nickel monoaluminide (NiAl) [Pm-3m], point defect V_Ni by r²SCAN (remark: this method missed its lab check on diffusion in compounds) => effective formation energy (stoichiometric crystal at 300 °C) 0.68 eV
the gas-phase ion-pair formation e⁻ + SiH3CH2SiH2Me → SiH3CH2SiH2⁺ (rearranged) + CH3⁻ + e⁻, parent molecule: 1,3-disilabutane by B2GP-PLYP-D3(BJ)//ωB97X-D3(BJ) (remark: not checked against measurements) => thermochemical threshold energy at 0 K 10.36 eV
gaseous Ti(SiCl3)(NMe2)3 by PBE0-D3(BJ) => dipole moment 6.09 D, HOMO energy -6.79 eV, calculated HOMO-LUMO gap 5.50 eV, zero-point energy 662.1 kJ/mol, standard entropy at 298 K 645 J/(mol K), harmonic wavenumber of the strongest infrared band 2993 cm-1
aqueous conversion of [Ni(OH)(H2O)5]²⁺ (octahedral, quartet) to [Ni(OH)(H2O)5]²⁺ (octahedral, doublet) by r²SCAN-D4/SMD//B3LYP-D4 with no outer waters (remark: not checked against measurements; a ligand is largely a radical, so the oxidation state is only formal) => standard Gibbs energy change at 25 °C -8.1 kJ/mol
loss of O⁻ from WO2(OH) on gas-phase electron attachment to leave neutral WO(OH) by r²SCAN-D4//ωB97X-D3(BJ) (remark: not checked against measurements) => thermochemical threshold energy at 0 K 5.93 eV
atomic I adsorbed on Al/Ir-terminated IrAl(110) by rev-vdW-DF2 => zero-point energy change on adsorption 0.01 eV, net Bader charge on the adsorbate -0.21 e, work function change on adsorption (one adsorbate per 1.02 nm²) -0.25 eV, highest harmonic wavenumber of the adsorbate 117 cm-1
clean (2×2)-reconstructed InN(0001) with indium adatoms, reaction H2O(g) → OH* + H* (dissociative adsorption; OH goes to the In rest atom and H to the In adatom) at an adatom and the nearest rest atom (bare In and bare In), 1.30 nm² cell by transition-state theory on r²SCAN+rVV10 (remark: this method missed its lab check on barriers) => log10 of the rate of crossing the barrier in s⁻¹ (from the gas at 1 Torr, per free site, 400 °C) 3.7, log10 of the rate of crossing the barrier in s⁻¹ (from the gas at 1 Torr, per free site, 550 °C) 3.5, log10 of the rate of crossing the barrier in s⁻¹ (from the gas at 1 Torr, per free site, 700 °C) 3.4, log10 of the rate constant of crossing the barrier in s⁻¹ (from the adsorbed state, 400 °C) 6.8, log10 of the rate constant of crossing the barrier in s⁻¹ (from the adsorbed state, 550 °C) 7.8, log10 of the rate constant of crossing the barrier in s⁻¹ (from the adsorbed state, 700 °C) 8.6
amorphous Si3N4 with 4.3 NH2 and 4.3 NH per nm², carrying the product of Ru(tmm)(CO)3 → Ru(tmm)(CO)2* + CO, H2 adsorbed, 1.16 nm² cell by r²SCAN+rVV10 (remark: one patch of a glass that a learned potential made; the slab has a lower form) => change in the cell's dipole moment on adsorption (positive if its positive end points outward) 0.01 e Å, zero-point correction to the adsorption energy 0.06 eV, harmonic entropy of adsorption (250 °C, 1 bar) -79 J/(mol K)
gas-phase dissociation SiMe3(nPr)⁺ → SiMe3⁺ + nPr by ωB97M-V//ωB97X-D3(BJ) (remark: not checked against measurements) => dissociation energy at 0 K 1.13 eV
a-InGaZnO (In:Ga:Zn = 3:2:1), O atom (bonded to 3 In and 1 Zn; 2.36 Å from the defect) at interstitial H (charge -1; as H on metal; nearest metals In at 1.9 Å, In at 1.9 Å, Zn at 2.7 Å, In at 3.2 Å and In at 3.3 Å) by LAK on r²SCAN geometries (remark: such values missed their lab check; a learned potential made the glass; usually not the lowest form at this charge) => quadrupole coupling C_Q of ¹⁷O -1.60 MHz
isolated neutral Al–Bi diatomic system, lowest electronic state found, relative to the separate atoms by scalar-relativistic MP2 (remark: not checked against measurements) => interaction energy (0.5 Å apart) 1619.7 eV, interaction energy (0.6 Å apart) 920.0 eV, interaction energy (0.7 Å apart) 560.3 eV, interaction energy (0.8 Å apart) 348.7 eV, interaction energy (0.9 Å apart) 217.6 eV
Ge DB (back bonds: 2 Ge, 1 O) + F near the GeO2/Ge(001) interface, 0.8 Å into the Ge from interface 1 by HSE06 (remark: one site in one model; the site was built around H, so may be tight; a lower structure may be missing; not checked against measurements) => passivation reaction energy (negative if exothermic) exchanging atoms with F2 molecules (Fermi level at mid-gap of Ge) -3.66 eV, passivation reaction energy (negative if exothermic) from HF, releasing 1/2 H2 (Fermi level at mid-gap of Ge) -0.75 eV
RP-structured Ba2TiO4, stress-free, space group I4/mmm, the ideal Ruddlesden-Popper cell's axes a ≤ b by LDA (remark: not checked against measurements; functionals give different space groups) => mean bond angle at the anions that join octahedra 180.0 degrees
wurtzite AlN with Sc on 41.7% of the cation sites, stress-free, one quasi-random Al28Sc20N48 cell, lowest unconstrained path found for polarization reversal in 48 formula units by PBEsol (remark: not checked against measurements; its saddle is one of uniform reversal) => switching barrier 14.6 meV per formula unit
ordered Si0.5Ge0.5 [F-43m], Ge primary knock-on atom (PKA), bonded to 4 Si, 144-atom cell at 0 K, kicked along [0.17 -1 0.01], 48° from pointing at a bonded neighbour, on a line that passes 1.6 Å from the Si atom 4.3 Å ahead, one trajectory after a recoil of 18.8 eV by HSE06 on r²SCAN geometries (remark: not checked against measurements) => potential energy over the perfect crystal's (at the trajectory's highest frame) 15.54 eV
gas-phase ligand-exchange reaction MoCl4 + Zn(C2H5)2 → Mo(C2H5)Cl3 + Zn(C2H5)Cl by PBE0-D3(BJ)//ωB97X-D3(BJ) (remark: not checked against measurements) => reaction enthalpy at 298 K -67.9 kJ/mol
a free-standing (-111) film of 5 cation layers cut from monoclinic (P21/c) Hf0.5Zr0.5O2, Hf and Zr in alternate planes, at -3% biaxial strain, bare by LDA on r²SCAN+rVV10 geometries (remark: not checked against measurements) => surface energy (mean of both faces, relative to the equally strained crystal) 1.24 J/m², energy relative to the bulk monoclinic (P21/c) phase without strain 359.1 meV per cation, energy of the equally strained crystal that it was cut from relative to the bulk monoclinic (P21/c) phase without strain 38.7 meV per cation, magnitude of the difference between its faces' vacuum levels 0.07 eV
wurtzite aluminum nitride, nearest-neighbor C_N–V_N pair, charge +3, spin 1/2, about Cs symmetry, nucleus: N with 4 Al at 1.81 to 1.92 Å, 3.05 Å from the atom with the most spin, mean of 2 alike by PBEsol on HSE06 geometries => isotropic ¹⁴N hyperfine coupling a 0.43 MHz, axial ¹⁴N hyperfine coupling b (A∥ = a + 2b) 1.00 MHz, quadrupole coupling eQVzz/h of ¹⁴N -0.38 MHz, net spin on the atom (in its Voronoi cell) 0.016 electrons
polar orthorhombic (Pca21) Hf0.5Zr0.5O2 with Sc on 6.25% of the cation sites and F on 3.12% of the anion sites, stress-free, one quasi-random Hf15Zr15Sc2O62F2 cell, uniform polarization reversal with the polar and spacer layers swapping roles by LDA (remark: not checked against measurements) => energy of the reversed state relative to the start, with the dopants left in place 36.3 meV per formula unit, spontaneous polarization (half the charge switched along c) 54.5 μC/cm²
m-hafnia, nearest-neighbor Si_Hf–Sr_Hf pair, charge -2, C1 symmetry, local vibrational mode: the 2nd highest of 3 by r²SCAN (remark: its lab check passed, but had no case like this) => harmonic wavenumber 887 cm-1, harmonic wavenumber (³⁰Si in place of ²⁸Si at the defect's Si) 881 cm-1
zinc-blende InAs [F-43m], vacancy on As's site, charge +3 by r²SCAN (remark: a lower structure may have been missed; this charge state may not be the stable one) => distance from the vacant site to In (the 4 nearest In) 3.25 Å
amorphous In-Ga-Zn oxide (In:Ga:Zn = 1:3:6), Zn atom (bonded to 4 O; 3.85 Å from the defect) at an O vacancy (charge +2; the missing O was bonded to 1 Ga and 2 Zn; nearest metals Zn at 1.9 Å, Ga at 2.4 Å, Zn at 2.5 Å, Ga at 2.8 Å and Zn at 3.6 Å) by LAK on r²SCAN geometries (remark: such values missed their lab check; a learned potential made the glass) => quadrupole coupling C_Q of ⁶⁷Zn 19.7 MHz
Ge in place of one Si atom 4.1 Å below the Si-terminated NbSi2(10-12) surface by BEEF-vdW on rescaled rev-vdW-DF2 geometries (remark: the same calculation in rev-vdW-DF2 missed its lab check on pure metals) => substitution energy (Ge taken from solid Ge, Si returned to solid Si) 0.49 eV
rutile SnO2 [P42/mnm], interstitial H, charge +1, no free-carrier scattering, 1e20 defects/cm³, 300 K, relaxation-time approximation by r²SCAN + T-matrix and Boltzmann transport (remark: this method missed its lab check on dopants that give free carriers; the defect's scattering is probably a little low) => phonon frequency (below which 50% of the heat is carried) 2.8 THz, phonon mean free path (below which 50% of the heat is carried) 80 nm
tetragonal STO, point defect Al_Ti, charge 0, spin 1/2, about C1 symmetry, nucleus: Al with 6 O at 1.88 to 1.95 Å, part of the defect, 1.92 Å from the atom with the most spin by HSE06 (remark: this charge is never the stable one; some of the distortion may be the host's own) => quadrupole coupling eQVzz/h of ²⁷Al 2.51 MHz, field-gradient asymmetry η 0.27, net spin on the atom (in its Voronoi cell) -0.009 electrons, net s spin on the atom (in its PAW sphere) -0.002 electrons, net p spin on the atom (in its PAW sphere) -0.004 electrons, net d spin on the atom (in its PAW sphere) -0.003 electrons
Bi adsorbed on a freestanding phosphorene monolayer by HSE06 (remark: not checked against measurements) => binding energy of the free neutral atom to the sheet (positive if bound) 0.32 eV
gaseous TaCl4(O2CH)⁺, doublet, cation of: tetrachloro(formato)tantalum by ωB97X-D3(BJ) => shortest Ta-Cl distance (center to ligand) 2.216 Å, longest Ta-Cl distance (center to ligand) 2.463 Å, shortest Ta-O distance (center to ligand) 2.044 Å, longest Ta-O distance (center to ligand) 2.172 Å, smallest Cl-Ta-Cl angle 64 degrees, largest Cl-Ta-Cl angle 157 degrees
lutetium-doped GaN, hexagonal BN-like polymorph with planarity enforced, 41.7% cation-site doping, stress-free, one quasi-random Ga28Lu20N48 cell by LDA (remark: not checked against measurements) => lattice constant a 3.541 Å, lattice constant c 4.605 Å
an adatom of S on free-standing monolayer WS2 (2H) under 2% biaxial tension by HSE06 (remark: not checked against measurements) => binding energy of the free neutral atom to the sheet (positive if bound) 1.55 eV
Co on the Al site at the (101)[010] symmetric tilt grain boundary of θ-CuAl2, 4.34 solute atoms per nm² by r²SCAN (remark: a lower structure of the clean boundary exists; the functionals differ on the solute's moment) => magnetic moment of the Co solute 0.99 μB
aqueous cleavage of the Ge-Si bond of GeH-Si at a corner of a ten-atom cage cut from silicon and capped with H, as on a (111) face, with Si elsewhere (a cluster model of SiGe) by water, 3 further explicit waters, in pure water, direct path with no adduct by ωB97M-V/SMD//B3LYP-D4 (remark: this method missed its lab check; the change with temperature is unreliable; ωB97M-V's barriers for Ge and SiGe are far above those from measured etch rates) => Gibbs energy barrier at 80 °C (largest rise from the reactants or any minimum reached first) 203.5 kJ/mol, log10 of the Eyring rate per bond in s⁻¹ (80 °C, in pure water) -17.2, Gibbs energy barrier at 160 °C (largest rise from the reactants or any minimum reached first) 215.7 kJ/mol, log10 of the Eyring rate per bond in s⁻¹ (160 °C, in pure water) -13.1
hydroxylated anatase TiO2(001) surface (4.7 terminal OH/nm²), N atom (in C6H19N2Si, which has no bond to the surface; bonded to H, 2 C and Si; donating an H bond to O) of reacted SiMe2(NMe2)2 (turned into C6H19N2Si (with H from the slab, with no bond to the surface)), coverage 0.78 per nm² by PBEsol ΔSCF on r²SCAN+rVV10 geometries (remark: its lab check passed, but had no case like this; the real surface's full reconstruction is left out; other products may be lower) => core-level N 1s binding energy (from the vacuum level of the adsorbate-free surface, calibrated to one measured line) 406.34 eV